At the hybrid DFT (HSE06) level, Pt substituting for Au in Mg3Au2Zn (space group P4/mmm) (1 in 16) shows a ΔE_sub of -0.80 eV.
According to hybrid DFT (HSE06), the (10-10) surface of Ti3Ru2Sn3 (space group P-62m) (18.8 Å film) has a work function of 4.22 eV.
At the DFT (r2SCAN) level, the neutral Ag interstitial in rocksalt indium arsenide (space group #225) (32-atom supercell) shows a maximum host-atom displacement Δr_max of 0.339 Å.
At the optB88-vdW level, the (100) face of GaZnSr (space group #44) (9.2 Å thin film) (remark: doubtful: it includes the strain energy of another functional's geometry) shows an E_surf of 0.91 J m⁻².
According to hybrid DFT (HSE06), Co at a substitutional site in body-centered cubic tantalum (1 of 32 replaced) (remark: doubtful) has a ΔE_sub of 0.58 eV.
At the vdW-DF3-opt1 level, the neutral C interstitial in ordered Hf0.75Ti0.25Ir3 (space group #123) (32-atom supercell) shows a near-Fermi-level density of states (DOS, window half-width ≈ 0.4 eV) of 0.568 states/eV per atom.
At the PET-OMat-S (machine-learned potential) level, Te-site Bi (site 3 of 4) in SnHfTe4 (space group #156) (1 of 16 replaced) (remark: doubtful: it includes the strain energy of another functional's geometry) shows a ΔE_sub of 1.71 eV.
According to DFT (PBEsol), a neutral Mg-on-Al antisite defect (site 2 of 2) in Al2Rh4FeMg (space group #123) (32-atom simulation cell, with respect to the elemental phases) has a defect formation enthalpy ΔH_f of 1.44 eV.
According to PET-OMat-S (machine-learned potential), the (001) face of CrHf2N3 (space group #139) (13.1 Å thin film) has an E_surf of 0.80 J m⁻².
According to DFT (PBEsol), the (010) face of Al3Zn (space group #12) (5.6 Å thin film) has an average nearest-neighbor distance ⟨d_NN⟩ of 2.677 Å, a z_max − z_min of the slab's atomic positions of 4.224 Å and a closest atom–atom distance of 2.590 Å.
According to DFT (r2SCAN), a neutral Ti vacancy (site 2 of 3) in MgTi5Ni6 (space group C2/m) (24-atom cell) has a near-Fermi-level density of states (DOS, window half-width ≈ 0.4 eV) of 0.868 states/eV per atom.
According to hybrid DFT (HSE06), the (110) face of NiIr3 (space group #123) (5.7 Å thin film) has a near-Fermi-level density of states (DOS, window half-width ≈ 0.2 eV) of 0.800 states/eV per atom.
At the vdW-DF level, Zn2IrY8 (space group #12) shows a near-Fermi-level density of states (DOS, window half-width ≈ 0.4 eV) of 0.904 states/eV per atom.
At the AK13 level, Ti-site Au in tetragonal lead titanate (space group #99) (1 of 8 replaced) shows a theoretical max. energy gap near E_F of 0.956 eV and a theoretical HOMO-LUMO gap of 0.956 eV.
At the DFT (PBEsol) level, ZrMgSb2 (space group #164) shows a bulk elastic modulus of 67 GPa.
According to DFT-LDA, Se-site Te in Sc4Sb3Se (space group #25) (1 of 4 replaced) (remark: doubtful: it includes the strain energy of another functional's geometry) has a ΔE_sub of 0.64 eV.